Computed values

formula; case; method; remark; result
gas-phase dissociation C3F8⁺ → n-C3F7⁺ + F; parent molecule: octafluoropropane; ωB97M-V//ωB97X-D3(BJ); not checked against measurements; dissociation energy at 0 K 2.17 eV
Al at the [001] Σ13 (510) symmetric tilt grain boundary in fcc Cu; replacing copper 2.8 Å from the grain-boundary plane, one solute atom for every 0.98 nm²; DFT (r2SCAN); this method missed its lab check; segregation energy from a substitutional site in bulk Cu (negative if bound) 0.00 eV
Cl-covered Pt(111) (0.9 Cl atoms per nm² on the terrace); etch step *PtCl2 + *Cl → PtCl3(g) (the Pt is an adatom, and takes Cl from the terrace), 1.07 nm² surface cell; rev-vdW-DF2//r2SCAN+rVV10; "not checked against measurements; a higher saddle may lie on the way; its electronic state is in doubt"; "activation barrier 0.51 eV; reverse barrier (from the adsorbed products) 0.52 eV"
wurtzite-type GaN with dysprosium substituted on 16.7% of the cation sites; single-domain, fully relaxed Ga40Dy8N48 supercell, one special quasi-random structure; hybrid DFT (HSE06); not checked against measurements; "piezoelectric constant e33 1.24 C/m²; piezoelectric constant e31 -0.53 C/m²; piezoelectric constant e15 -0.31 C/m²; piezoelectric constant e31,f of a clamped film -1.01 C/m²"